First-principles data

- Cr<sub>3</sub>Re in P4/mmm, tetragonal: DFT-r2SCAN crystallographic density D<sub>x</sub> 11.62 g/cm3, average nearest-neighbor distance 2.514 angstrom, cell parameter a 4.101 angstrom, c-axis length 2.909 angstrom, average of the 8 shortest interatomic distances from the Cr site 2.514 angstrom
- AuGaCl<sub>4</sub> in C2/m, monoclinic, at 2 gigapascals: PBE+D3(BJ) (remark: doubtful) harmonic average of the effective mass of holes over crystal directions 1.220 m_0